First-principles data

Within r2SCAN, MgCoCrS<sub>4</sub> (Imma) is found to have an elastic tensor component C<sub>11</sub> of 163 GPa, an elastic tensor component C<sub>12</sub> of 48.7 GPa, an elastic tensor component C<sub>13</sub> of 75.2 GPa, an elastic tensor component C<sub>22</sub> of 156 GPa, an elastic tensor component C<sub>23</sub> of 80.5 GPa and an elastic tensor component C<sub>33</sub> of 129 GPa.
Within r²SCAN+rVV10, Ag3SnSe2S2 (C2) is found to have an elastic tensor component C<sub>46</sub> of -0.5 GPa.